First-principles data

crystal, space group, method, remark, formation energy [eV per atom]
HfW2TiO8, Cmmm, PBEsol, -, -2.6
La2CaNi2, Cmmm, PBEsol, -, -0.2
LaNi2PN, Cmcm, LDA, -, -1.0
Fe2CrCSn, P4/mmm, LDA, doubtful: it includes the strain energy of another functional's geometry, 0.1
HfZrMo2Si2, I4mm, MS0, doubtful: it includes the strain energy of another functional's geometry, -0.5
ScAl2Si, Cmcm, HSE06, -, -0.4
Mg3Al2O6, R3m, r²SCAN+D3(BJ)-ATM, -, -3.0
KRbCrH5, Pmmm, r²SCAN, not the ground state, -0.2